Calculations on an O atom (bonded to 4 Hf at 2.13 to 2.25 Å; 3.0 Å from the defect's centre; 2.7 Å into the monoclinic HfO2 from the interface) at an O vacancy (charge 0; 3.5 Å into the monoclinic HfO2 from the interface) in a stack of m-HfO2(001) on a-SiO2 with HSE06 (remark: one small model of the interface) yield an O IAO charge (ground state) of -0.79 e.
With RPBE//rev-vdW-DF2, we obtain for the decomposition of surface-bound WCl3 to surface-bound WCl2 and chlorine adatom on W(110) (remark: the saddle is mainly another motion than the bond's breaking) an activation energy (E_a) relative to the adsorbed reactant state of 0.56 eV.
Calculations on the gas-phase protolysis GaH2(CH3) + H2 → GaH3 + CH4 with transition-state theory with Eckart tunneling on PBE0-D3(BJ)//ωB97X-D3(BJ) (remark: the same calculation in ωB97M-V missed its lab check on rates) yield a base-10 logarithm of the limiting high-pressure rate constant k_∞ in cm³ molecule⁻¹ s⁻¹ at 100 °C of -27.9, a base-10 logarithm of the limiting high-pressure rate constant k_∞ in cm³ molecule⁻¹ s⁻¹ at 200 °C of -24.8, a base-10 logarithm of the limiting high-pressure rate constant k_∞ in cm³ molecule⁻¹ s⁻¹ at 300 °C of -22.6 and a base-10 logarithm of the limiting high-pressure rate constant k_∞ in cm³ molecule⁻¹ s⁻¹ at 400 °C of -21.1.
Calculations on Hf0.5Zr0.5O2:Cr (Pca2₁, 18.8% cation-site substitution, 4.69% of O sites vacant for charge balance) (stress-free, one quasi-random Hf13Zr13Cr6O61 cell, lowest unconstrained path found for polarization reversal in 32 formula units) with HSE06 on r2SCAN+rVV10 geometries (remark: not checked against measurements; may not be the barrier out of the starting state; the saddle is unconfirmed) yield an activation barrier for ferroelectric switching of 87.5 meV per formula unit.
Calculations on B on Si's site next to C on N's site in beta-Si3N4 (space group P63/m) (on the N site with 3 Si neighbours at a mean 1.74 Å, net spin 1 μB at charge -1 and 0 μB at charge -2, in a metastable form at charge -1) with HISS (remark: the pair isn't bound at some charges; such barriers missed their lab check, and real ones can be far lower) yield a classical electron-capture energy barrier from the crossing of the configuration-coordinate curves, initial charge -1 of 1.45 eV, an activation barrier for capture of an electron at charge -1, Marcus model of 1.27 eV and a non-radiative hole-capture barrier by Marcus theory, starting from charge state -2 of 2.49 eV.
With r2SCAN, we obtain for an O atom (neighbours Ga at 1.91 Å (which has 4 O), Ga at 1.93 Å (5 O), Ga at 2.24 Å (5 O), Ga at 2.27 Å (5 O); 1.55 Å from the defect) at an O vacancy (charge +2; the missing O was bonded to 3 Ga; nearest metals Ga at 1.7 Å, Ga at 2.0 Å, Ga at 2.8 Å, Ga at 3.3 Å and Ga at 3.3 Å) in amorphous Ga2O3 (remark: such values missed their lab check; a learned potential made the glass; includes a lasting rearrangement of the glass) an oxygen-17 quadrupolar coupling C_Q of 3.68 MHz and an electric-field-gradient (EFG) asymmetry η of 0.50.
Calculations on the reaction InMe3 → InMe2* + Me* (dissociative adsorption) on bare (10-10) surface of wurtzite ZnO (1.34 nm² cell) with transition-state theory on HSE06-D3(BJ)//r2SCAN+rVV10 (remark: r2SCAN+rVV10 missed its lab check on barriers; a lower path may exist) yield a log10 of the surface reaction rate constant in s⁻¹, starting from the adsorbed state, at 100 °C of 2.9, a log10 of the surface reaction rate constant in s⁻¹, starting from the adsorbed state, at 200 °C of 4.8, a log10 of the surface reaction rate constant in s⁻¹, starting from the adsorbed state, at 300 °C of 6.1 and a log10 of the surface reaction rate constant in s⁻¹, starting from the adsorbed state, at 400 °C of 7.0.
With r2SCAN, we obtain for a Zn atom (bonded to 5 O; 3.54 Å from the defect) at an O vacancy holding one H (charge +1; as H on metal; the missing O was bonded to 1 In and 2 Ga; nearest metals Ga at 1.7 Å, Ga at 2.1 Å, In at 2.5 Å, Ga at 3.0 Å and Zn at 3.6 Å) in a-In–Ga–Zn–O with cation ratio In:Ga:Zn = 3:2:1 (remark: not checked against measurements; a learned potential made the glass; without the cell's charged background, about 0.2 eV higher per unit of positive charge; with the core hole its sign may differ) an initial-state contribution to the Zn 1s binding energy shift from the average over Zn atoms in the defect-free film of 0.30 eV and an initial-state Zn 1s core-level binding energy shift relative to the same atom in the defect-free structure of 0.11 eV.
Calculations on O diffusion along the (11-21)[1-100] symmetric tilt grain boundary in hcp Ti with PBEsol (remark: the same calculation in r2SCAN missed its lab check) yield a solute segregation energy from the preferred site in bulk titanium (negative for binding) of 0.01 eV.
With r2SCAN, we obtain for an O atom (bonded to 2 In, 1 Ga and 1 Zn; 3.69 Å from the defect) at an O vacancy with one H 4.0 Å away (charge -1; as H on metal; the missing O was bonded to 1 In, 1 Ga and 1 Zn; the metals nearest to the vacant site are Ga at 1.4 Å, In at 1.7 Å, Zn at 2.2 Å, Zn at 3.3 Å and In at 3.5 Å) in am-InGaZnO4 (remark: such values missed their lab check; a learned potential made the glass; metals trap two of the electrons, and in HSE06 such forms are almost never as stable as charge +1) an oxygen-17 quadrupolar coupling C_Q of -2.49 MHz and an electric-field-gradient (EFG) asymmetry η of 0.69.
With HISS, we obtain for an interfacial N dangling bond backed by three Ga, with F added, in SiO2 on the polar faces of GaN (1.1 Å into the GaN from interface 2, the N face, (000-1), of GaN against SiO2) (remark: one site in one model; the site was built around H, so may be tight; a lower structure may be missing; the passivant doesn't stay bonded at the defect; the defect moves or rebonds away from this site; not checked against measurements) a binding energy of F relative to a free F atom (positive if bound), charge state -1 before and after binding of 1.38 eV and an energy cost of removing the bound F as a free atom with E_F at the conduction band edge of GaN of 2.76 eV.
With PBEsol, we obtain for Cl at the coincidence interface of Ru(0001) with N-terminated wurtzite AlN(000-1) (one solute atom per 0.76 nm², matched at 4:3 surface cells, rotated by 30°, AlN strained by 0.5% and 0.5%) (remark: the same calculation in r2SCAN missed its lab check; an idealized interface, with no sites tried inside the AlN) a solute-induced change in the work of separation per solute atom in the Rice-Wang model, solute on the Ru side after fracture (negative = embrittling) of -4.02 eV.